Calculated properties

When the third transition state in the aqueous cleavage of the Si-N bond of Si(NH2)(OH)2-N(SiH3)2 (a cluster model of silicon nitride) by water (helped by H3PO4) (3 further explicit waters, etchant at 1 mol/L, associative path; at this point: H transfer) is calculated with B3LYP-D4/C-PCM, the length of the Si–N bond to the leaving group is 1.884 Å and the imaginary frequency magnitude is 721 cm-1.
When Al/Ta-codoped HfO₂ in the antipolar Pbca phase, 12.5 cation% Al and 12.5 cation% Ta (stress-free, Hf₂₄Al₄Ta₄O₆₄ SQS supercell, one configuration) is calculated with DFT-PBEsol (remark: not checked against measurements), the calculated band gap (counting any defect levels) is 3.48 eV.
We ran DD-PBE0 on HSE06 geometries on aluminum-site magnesium adjacent to a vacant aluminum site in sapphire (Al₂O₃) (charge -1, spin 1/2, about C1 symmetry, nucleus: Al with 6 O at 1.82 to 2.03 Å, 1.86 Å from the atom with the most spin) (remark: the ground state is unsure) and found that its ²⁷Al nuclear quadrupole coupling constant (NQCC) is -1.96 MHz and its local spin population from Voronoi analysis is -0.004 electrons.
When the aqueous cleavage of the Si-C bond of Si(OSiH3)2(OH)-CH3 (a cluster model of a low-k organosilicate) by OH⁻ (3 further explicit waters, etchant at 1 mol/L, associative path) is calculated with PBE0-D3(BJ)/SMD//B3LYP-D4 (remark: this method missed its lab check), the maximum Gibbs energy rise from the reactants or any minimum to a later transition state at 25 °C is 145.4 kJ/mol and the log10 k (Eyring, per bond, k in s⁻¹, 25 °C, 1 M etchant) is -12.7.
We ran ωB97M-V/SMD//B3LYP-D4 with 12 explicit outer waters plus a DLPNO-CCSD(T) correction found without them on the reaction [Sn(H₂O)₅]²⁺ + C₂H₂N₃⁻ ⇌ [Sn(C₂H₃N₃)(OH)(H₂O)₂]⁺ + 2 H₂O in aqueous solution (ligand, in any protonation state: 1,2,4-triazole) (remark: the same calculation in ωB97M-V/SMD missed its lab check; the method's mean absolute error on like measurements is 2.3 log units) and found that its log10 of the association constant at 25 °C is 9.3.
We ran harmonic transition-state theory on rev-vdW-DF2 on the reaction BC* → B* + C* on Al/Rh-terminated RhAl(110) (remark: this method missed its lab check on barriers) and found that its log10 k_fwd (s⁻¹) at 200 °C is -2.1, its log10 k_fwd (s⁻¹) at 300 °C is 0.6, its log10 k_fwd (s⁻¹) at 400 °C is 2.5 and its log₁₀(k_−1/s⁻¹), reverse step, per site with θ = 1 for each reacting adsorbate, T = 300 °C is 6.6.
When wurtzite AlN co-doped with Sr (4.17% of cation sites) and Ti (4.17% of cation sites) (stress-free, Al₄₄Sr₂Ti₂N₄₈ SQS supercell, one configuration) is calculated with r²SCAN+rVV10, the longitudinal acoustic velocity along c (open circuit) is 10.29 km s⁻¹.
We ran rev-vdW-DF2//r²SCAN+rVV10 on the reaction Sn* + F* + Sn(acac)2(g) → Sn(acac)* + SnF(acac)(g) at a top Sn atom (originally bonded to 6 F) on SnF₄(001) surface (1.65 nm² surface cell) (remark: not checked against measurements) and found that its reaction energy of the ligand uptake step is -0.80 eV.
We ran ωB97M-V//ωB97X-D3(BJ) on the gas-phase dissociative electron attachment e⁻ + Pd(allyl)F → Pd(allyl)⁻ (rearranged) + F (remark: not checked against measurements) and found that its reaction threshold energy from thermochemistry at 0 K is 3.52 eV.
We ran transition-state theory with Eckart tunneling on PBE0-D3(BJ)//ωB97X-D3(BJ) on WO₂Cl₂ + CH₃OH → WO(CH₃O)(OH)Cl₂ (addition, gas phase) (remark: not checked against measurements; may be far slower at low pressure) and found that its log10(k∞/cm³ molecule⁻¹ s⁻¹) at 100 °C is -18.6, its log10(k∞/cm³ molecule⁻¹ s⁻¹) at 200 °C is -17.8, its log10(k∞/cm³ molecule⁻¹ s⁻¹) at 300 °C is -17.3 and its log10(k∞/cm³ molecule⁻¹ s⁻¹) at 400 °C is -16.8.
We ran HSE06 on r²SCAN geometries on a single interstitial Al atom in a-In₂O₃ (total charge +3, EF halfway between the band edges, sample mean over cells with the metal at each cell's lowest-energy site) (remark: not checked against measurements; a learned potential made the glass) and found that its solution energy relative to an isolated Al atom is -11.62 eV.
We ran ωB97X-D3(BJ) on gaseous Mo(acac)⁻ (quintet, anion of: (acetylacetonato)molybdenum) (remark: a ground state's spin is unsure) and found that its center-to-ligand Mo-O separation is 1.995 Å and its O–Mo–O valence angle is 91 °.
We ran transition-state theory on rev-vdW-DF2//r²SCAN+rVV10 (no better than guessing on published processes) on the initial uptake of MoO2Cl2 after the inhibitor butanethiol (100 Pa; a full layer wherever it stays) on amorphous MoO3 with 4.1 OH per nm² (a model of molybdenum's native oxide) versus amorphous HfO2 with 6.7 OH per nm² (precursor at 10 Pa) (remark: this method missed its lab check on sticking probabilities; first steps on ideal surfaces, not a film's selectivity; one patch of a glass that a learned potential made; the limits are for a further step that takes 1 s or no time; this approach missed its lab check on selectivity) and found that its lower limit of log10 of the uptake rate on oxidized Mo over that on HfO₂ at 250 °C is -6.0 and its upper limit of the common logarithm of the ratio of the uptake rate on oxidized molybdenum to that on HfO₂ at 250 °C is 2.7.
When the 13 O atoms (those within 4 Å of the defect) at an O vacancy holding one H (charge +1; as H on metal; the missing O was bonded to 2 Ga and 1 Zn; nearest metals Ga at 1.7 Å, Zn at 2.9 Å, Ga at 3.0 Å, Zn at 3.4 Å and Zn at 3.4 Å) in non-crystalline Ga-Zn oxide of metal composition Ga:Zn = 1:2 is calculated with DFT-r2SCAN (remark: not checked against measurements; a learned potential made the glass; without the cell's charged background, about 0.2 eV higher per unit of positive charge), the mean initial-state chemical shift in O 1s binding energy with respect to the same sites in the defect-free host is -0.22 eV.
We ran r²SCAN-D4//ωB97X-D3(BJ) on dissociative ionization of gaseous XeF₄ into XeF₃ + F⁺ + 2 e⁻ by electron impact (remark: not checked against measurements) and found that its reaction threshold energy from thermochemistry at 0 K is 19.93 eV.
We ran PBEsol on HSE06 geometries on interstitial Mo in monoclinic HfO2 [P21/c] (charge -1, spin 1/2, about C1 symmetry, nucleus: Mo with 5 O at 2.12 to 2.36 Å and 3 Hf at 2.53 to 2.82 Å, part of the defect and with the most spin) (remark: not checked against measurements) and found that its CQ(⁹⁵Mo) is 4.81 MHz.
When BaTiO₃ (perovskite, 8 f.u. cell, 5 Zr in place of Ti) (single SQS realization in space group Pm, no external stress, a ≤ b ≤ c in the pseudocubic frame) is calculated with DFT (LDA) (remark: not checked against measurements; functionals give different space groups; includes local shifts around the defects), the mean polar displacement Δ_Ti along a is 0.000 Å, the average Ti polar off-centering along b is 0.102 Å and the average polar displacement of Ti along c is 0.103 Å.
We ran B3LYP-D4/C-PCM on the third transition state in the aqueous cleavage of the Si-Si bond of Si(OSiH3)2(SiH3)-SiH3 (a cluster model of silicon under its native oxide) by F⁻ (3 further explicit waters, etchant at 1 mol/L, associative path; at this point: H transfer) and found that its Si–Si distance to the leaving group is 3.940 Å and its imaginary frequency magnitude is 1339 cm-1.
We ran DD-r²SCAN on silver at a substitutional site in Si (total spin moment of 1 μB in the 0 charge state and 2 μB in the -1 charge state) (remark: the spin is unsure) and found that its ε(0/1−) − Ev is 0.66 eV and its Ec − ε(0/1−) is 0.49 eV. In experiments on Si (Fd-3m), the defect level above the valence band is 0.34 eV (for Ag, 300 K, acceptor) and the defect level below the conduction band is 0.55 eV (for Ag, acceptor, substitutional, DLTS).
We ran r²SCAN on PBEsol geometries on Ti_Ta at the 1/2⟨111⟩ edge dislocation in Ta [#229] (b = 1/2⟨111⟩, ξ ∥ ⟨112⟩, (110) glide plane, defect repeated periodically every 8.0 Å along the line) (remark: this method missed its lab check) and found that its binding energy to the dislocation (positive = attractive) is 0.31 eV.
When gallium-site tin adjacent to a vacant gallium site in InGaZnO₄ [#10] (Ga and Zn ordered in rows, charge -1, spin 1/2, about C1 symmetry, nucleus: Zn with 4 O at 1.96 to 1.99 Å, 1.99 Å from the atom with the most spin) is calculated with r²SCAN on HSE06 geometries (remark: this charge is never the stable one; the isotropic part lacks core polarization), the ⁶⁷Zn Fermi contact parameter a is -16.9 MHz and the ⁶⁷Zn dipolar hyperfine coupling T (A∥ = a_iso + 2T) is -2.20 MHz.
We ran r²SCAN+rVV10 on the reaction Zn* + 2 F* + 2 Hacac(g) → Zn(acac)2(g) + 2 HF(g) at the added Zn atom (originally bonded to 5 F) on ZnF2(110) with one added ZnF2 unit (1.65 nm² cell) (remark: this method missed its lab check on which materials etch) and found that its ΔE_rxn per atom removed (overall reaction) is 1.46 eV.
We ran transition-state theory on rev-vdW-DF2//r²SCAN+rVV10 on HfCl4 adsorbed on a full inhibitor layer of (dimethylamino)trimethylsilane (bound by SiMe3(NMe2) + H* → SiC3H9* + C2H7N; 2.7 per nm²), less one molecule per cell, on amorphous WO₃, OH coverage 4.1 nm⁻² (native WOx model) (1.46 nm² supercell) (remark: not checked against measurements; one patch of a glass that a learned potential made; with estimated vibrations) and found that its Arrhenius activation energy of molecular desorption at 250 °C is 0.88 eV, its log10[k_des,mol (s⁻¹)] at 150 °C is 7.2, its log10[k_des,mol (s⁻¹)] at 250 °C is 9.2 and its log10[k_des,mol (s⁻¹)] at 350 °C is 10.6.
We ran HSE06 on r²SCAN geometries on an O atom (bonded to 3 In and 1 Ga at 1.85 to 2.41 Å) in amorphous In-Ga-Zn-O (In:Ga:Zn = 5:1:3) (undefected host, quenched structure no. 4) (remark: such values missed their lab check; a learned potential made the glass) and found that its ¹⁷O quadrupole coupling constant (C_Q) is -2.80 MHz.
When TaNiB [#63] (after r2SCAN structural relaxation, unit cell with c < a < b) is calculated with r²SCAN + Boltzmann transport with a constant relaxation time (remark: this method missed its lab check on Hall coefficients for a constant mean free path; a component's sign depends on the scattering that is assumed; so anisotropic that a polycrystal's value can lie far from the mean), the ordinary RH at 295 K (H ∥ a, low-field limit, negative if electron-like) is 3.32 ×10⁻¹⁰ m³/C, the initial slope dρ_H/dB of the ordinary Hall resistivity for B ∥ b at 295 K (negative if electron-like) is -0.321 ×10⁻¹⁰ m³/C, the low-field ordinary Hall coeff. (295 K, B ∥ c, n-type negative) is 0.276 ×10⁻¹⁰ m³/C and the ordinary Hall coefficient R0 in the weak-field limit at 295 K, averaged over directions (negative for electron-like carriers) is 1.09 ×10⁻¹⁰ m³/C.
We ran DFT-r2SCAN on an In atom (bonded to 5 O; 2.74 Å from the defect) at an O vacancy (charge +2; the missing O was bonded to 3 In; nearest metals In at 2.0 Å, In at 2.3 Å, In at 2.7 Å, In at 3.2 Å and In at 3.3 Å) in amorphous In-Zn oxide (In:Zn = 5:1) (remark: such values missed their lab check, which had only other elements; a learned potential made the glass) and found that its ¹¹⁵In quadrupole coupling C_Q (eQV_zz/h) is 362 MHz and its quadrupolar asymmetry parameter ηQ is 0.87.
We ran r²SCAN+rVV10 on the reaction SiMe3(NMe2) → SiMe3* + NMe2* (SiMe3(NMe2) = (dimethylamino)trimethylsilane) on clean TiN(100) (1.16 nm² supercell) and found that its QTAIM charge of the reacting Ti atom at the transition state is 1.91 e and its QTAIM charge of the reacting Si atom at the transition state is 2.89 e.
When thermal ALD of NiSi2 on Si-terminated NiSi2(111) from Ni(CO)4, then SiH2I2 (doses: 10 Pa for 2 s then 100 Pa for 10 s, with 5 s purges) is calculated with a mean-field microkinetic model on rev-vdW-DF2 (worse than guessing on published processes) (remark: this model missed its lab check; growth from the precursor alone may be false; the model has no sink for the precursor's carbon, so any that stays limits growth; saturation is unsure, as dense layers rebuild the surface; no growth of NiSi2, with solid SiO2 favoured; that may be false, as this functional puts deposition too far uphill), the net GPC (Ni, 100 °C) is 0.00 atoms/nm² and the net GPC (Si, 100 °C) is 0.00 atoms/nm².
We ran DFT-r2SCAN on a self-supporting film (orientation (0001), thickness 1.85 nm) of WC [#187] (13 atomic planes, both outermost planes W, [11̄00] transport at 300 K) (remark: not checked against measurements) and found that its ballistic-limit G/W (chemical potential shift Δμ = -0.2 eV) is 9.38 G₀/nm, its ballistic-limit G/W (chemical potential shift Δμ = -0.1 eV) is 8.39 G₀/nm, its ballistic-limit G/W (chemical potential shift Δμ = +0.1 eV) is 7.25 G₀/nm and its ballistic-limit G/W (chemical potential shift Δμ = +0.2 eV) is 6.58 G₀/nm.
When vacancies created by randomly removing Mo atoms in Mo₃Al [#223] (mean over directions with stationary atoms, defect-to-lattice-site ratio 6.2:100, or 8% of the molybdenum positions) is calculated with PBEsol + Kubo-Greenwood (remark: not checked against measurements), the ρ_res is 152 μΩ·cm and the specific residual resistivity of the defects ρ0/c is 24 μΩ cm per % of sites.
When CH₃C(CH₂)CH₂_ads → TMM_ads + H_ads on the (101̄5) face of Ru (tmm: trimethylenemethane) is calculated with RPBE//rev-vdW-DF2 (remark: not checked against measurements), the reaction energy at infinite separation of the adsorbed species is -0.06 eV.
We ran r²SCAN+rVV10//rev-vdW-DF2 on the reaction PhMe* + O* → cyclo[C(CH2)CHCHCHCHCH]* + OH* on Mo(110) (remark: the same calculation in rev-vdW-DF2 missed its lab check) and found that its activation barrier with respect to the separately adsorbed reactants is 1.18 eV.